TiIrSi$_{2}$ (Pmc2$_{1}$, No. 26), point defect v$_{\mathrm{Si}}$[0] (next to 4 Ir, 2 Si and 3 Ti), 32-atom host supercell, chemical potentials taken from the elemental phases
functional: r²SCAN
formation energy E$_{f}$: 0.28 eV

H2CdO2 (P-3m1), neutral Li interstitial, 30-atom cell, from the pure elements
functional: MACE-MPA-0+D3(BJ) (machine-learned potential)
formation energy E$_{f}$: -1.28 eV